Simulation summary

Within r2SCAN, monoclinic MoTbO4Cl (#12) is found to have a Tb 5d electron count per atom (filled states) of 1.2, a terbium 5d band centre (filled states only, valence band top at zero) of -3.15 eV, a Mo 4d electron count per atom (filled states) of 3.4, a molybdenum 4d band centre (filled states only, valence band top at zero) of -4.59 eV, an O 2p electron count per atom (filled states) of 4.7 and an oxygen 2p band centre (filled states only, valence band top at zero) of -2.90 eV.
Within r2SCAN, Cu3POSe3 (Cm) is found to have a Se 4p electron count per atom (filled states) of 4.6 and a selenium 4p band centre (filled states only, valence band top at zero) of -4.29 eV.
Within r2SCAN, La<sub>2</sub>Pd<sub>4</sub>GaP<sub>3</sub> (P-4m2, #115) is found to have a La 5d electron count per atom (filled states) of 2.1, a La 5d-band center vs. E<sub>F</sub> (occupied states) of -2.82 eV, a La 4f electron count per atom (filled states) of 0.2, a La 4f-band center vs. E<sub>F</sub> (occupied states) of -2.06 eV, a Pd 4d electron count per atom (filled states) of 9.2 and a Pd 4d-band center vs. E<sub>F</sub> (occupied states) of -3.72 eV.
Within r2SCAN+rVV10, Cs2Ce2NpS6 (C2/m) is found to have a Cs 5p electron count per atom (filled states) of 6.0, a cesium 5p band centre (filled states only, valence band top at zero) of -9.39 eV, a Ce 5d electron count per atom (filled states) of 1.7, a Ce 4f electron count per atom (filled states) of 1.2, a cerium 4f band centre (filled states only, valence band top at zero) of -0.38 eV and a Np 6d electron count per atom (filled states) of 2.2.
Within r2SCAN+U+rVV10, C<sub>6</sub>H<sub>13</sub>Cl<sub>2</sub>Fe<sub>2</sub>NO<sub>11</sub> (Cc, #9) is found to have a C 2p electron count per atom (filled states) of 2.3, a carbon 2p band centre (filled states only, valence band top at zero) of -5.01 eV, an O 2p electron count per atom (filled states) of 4.8, an oxygen 2p band centre (filled states only, valence band top at zero) of -3.58 eV, a Cl 3p electron count per atom (filled states) of 5.6 and a chlorine 3p band centre (filled states only, valence band top at zero) of -0.97 eV.
Rb2KVF6 (C2/m) was studied in r2SCAN+U, where its F 2p electron count per atom (filled states) equals 5.7 and its fluorine 2p band centre (filled states only, valence band top at zero) equals -4.55 eV.
LaGaTe<sub>2</sub> (R-3m, #166) was studied in r2SCAN+rVV10, where its Te 5s electron count per atom (filled states) equals 1.7, its tellurium 5s band centre (filled states only, valence band top at zero) equals -11.05 eV, its Te 5p electron count per atom (filled states) equals 4.4 and its tellurium 5p band centre (filled states only, valence band top at zero) equals -2.58 eV.
Within r2SCAN, La<sub>2</sub>MgNi<sub>3</sub>Ga<sub>4</sub> (P-4m2, #115) is found to have a Ga 4s electron count per atom (filled states) of 1.3, a Ga 4s-band center vs. E<sub>F</sub> (occupied states) of -6.34 eV, a Ga 4p electron count per atom (filled states) of 2.4 and a Ga 4p-band center vs. E<sub>F</sub> (occupied states) of -2.39 eV.
Within r2SCAN+rVV10, C<sub>28</sub>H<sub>46</sub>Ni (P-1, #2) is found to have a Ni 3d electron count per atom (filled states) of 8.5, a nickel 3d band centre (filled states only, valence band top at zero) of -2.50 eV, a C 2p electron count per atom (filled states) of 3.2, a carbon 2p band centre (filled states only, valence band top at zero) of -6.43 eV, a H 1s electron count per atom (filled states) of 0.6 and a hydrogen 1s band centre (filled states only, valence band top at zero) of -6.27 eV.
Sr<sub>2</sub>RuCuN (P4/mmm, #123) was studied in r2SCAN, where its Ru 4d electron count per atom (filled states) equals 7.3, its Ru 4d-band center vs. E<sub>F</sub> (occupied states) equals -1.84 eV, its Cu 3d electron count per atom (filled states) equals 9.9, its Cu 3d-band center vs. E<sub>F</sub> (occupied states) equals -2.43 eV, its N 2p electron count per atom (filled states) equals 4.2 and its N 2p-band center vs. E<sub>F</sub> (occupied states) equals -4.26 eV.
Within r2SCAN, Ba5Tm8Zn4O21 (I4/m) is found to have an O 2p electron count per atom (filled states) of 5.1 and an oxygen 2p band centre (filled states only, valence band top at zero) of -1.99 eV.
Ce<sub>2</sub>Zn<sub>5</sub>Pb (Cmcm, #63) was studied in r2SCAN, where its Pb 6s electron count per atom (filled states) equals 1.5, its Pb 6s-band center vs. E<sub>F</sub> (occupied states) equals -8.92 eV, its Pb 6p electron count per atom (filled states) equals 3.4 and its Pb 6p-band center vs. E<sub>F</sub> (occupied states) equals -2.04 eV.
Ca<sub>2</sub>Pd<sub>4</sub>CuGa<sub>3</sub> (P-4m2, #115) was studied in r2SCAN, where its Pd 4d electron count per atom (filled states) equals 9.4, its Pd 4d-band center vs. E<sub>F</sub> (occupied states) equals -3.48 eV, its Cu 3d electron count per atom (filled states) equals 9.8, its Cu 3d-band center vs. E<sub>F</sub> (occupied states) equals -2.59 eV, its Ga 4s electron count per atom (filled states) equals 1.4 and its Ga 4s-band center vs. E<sub>F</sub> (occupied states) equals -6.56 eV.
Within r2SCAN+rVV10, rhombohedral Li2RbAsI6 (#148) is found to have a Rb 4p electron count per atom (filled states) of 6.0, a rubidium 4p band centre (filled states only, valence band top at zero) of -10.13 eV, an As 4s electron count per atom (filled states) of 2.0, an arsenic 4s band centre (filled states only, valence band top at zero) of -9.75 eV, an As 4p electron count per atom (filled states) of 2.7 and an I 5p electron count per atom (filled states) of 5.4.
Within r2SCAN, orthorhombic YbSb2S4 (#62) is found to have an Yb 5d electron count per atom (filled states) of 1.8, an Yb 4f electron count per atom (filled states) of 13.5, an Yb 4f-band center vs. E<sub>F</sub> (occupied states) of -1.09 eV, a Sb 5s electron count per atom (filled states) of 1.8, a Sb 5s-band center vs. E<sub>F</sub> (occupied states) of -8.60 eV and a Sb 5p electron count per atom (filled states) of 2.4.
La<sub>2</sub>RhSi<sub>2</sub> (C2/m, #12) was studied in r2SCAN, where its La 5d electron count per atom (filled states) equals 2.1, its La 5d-band center vs. E<sub>F</sub> (occupied states) equals -2.27 eV, its La 4f electron count per atom (filled states) equals 0.2, its La 4f-band center vs. E<sub>F</sub> (occupied states) equals -1.60 eV, its Rh 4d electron count per atom (filled states) equals 8.3 and its Rh 4d-band center vs. E<sub>F</sub> (occupied states) equals -2.54 eV.